Simulation summary

bilayer of a-Al2O3 on top of a-InGaZnO4, O atom (bonded to 1 Zn at 1.93 Å, 2 Ga at 1.99 to 2.10 Å and 1 In at 2.14 Å; 2.4 Å from the defect's centre; 3.9 Å into the amorphous InGaZnO4 from the interface) at an O vacancy (charge 0; 3.9 Å into the amorphous InGaZnO4 from the interface) in a stack; r²SCAN ΔSCF on HSE06 geometries (remark: atoms' shifts narrowly missed their lab check; one small model of the interface; includes a wider rearrangement of the stack); O 1s core-level shift with respect to the mean binding energy in the interior of a-InGaZnO4 without the defect -0.21 eV